Calculated properties

compound; symmetry; theory; remark; total Fermi surface area, summed over both spins [Å⁻²]; average carrier speed at the Fermi level [×10⁵ m/s]; Fermi-level DOS per atom [states/(eV atom)]
Li2MgIn; Fm-3m; RPBE; not checked against measurements; 26.4; 10.0; 0.329
NiZnSb; F4̄3m, No. 216; RPBE; not checked against measurements; 29.3; 8.32; 0.422
YRh₂Si₂; I4/mmm, No. 139; r2SCAN+SOC; not checked against measurements; 19.5; 5.87; 0.458
LaOs₂Si₂; I4/mmm, No. 139; r2SCAN+SOC; not checked against measurements; 18.8; 5.43; 0.427